intermediate in the aqueous oxidation of the Si-Ge bond of Si(GeH3)(SiH3)(OH)-GeH3 (a cluster model of SiGe) by peracetic acid, 3 further explicit waters, etchant at 1 mol/L, multistep oxidation; at this point: adduct | ωB97M-V/SMD//B3LYP-D4 | Si-Ge Wiberg bond order (bond to the leaving group): 0.87 | intrinsic atomic orbital charge on the central Si: 0.80 e | intrinsic atomic orbital charge on the leaving Ge: 0.16 e